Computed values

Crystal; Space group; Theory; ΔHf [eV atom⁻¹]
N₃YZr₂; P-3m1; r²SCAN+SOC; -1.97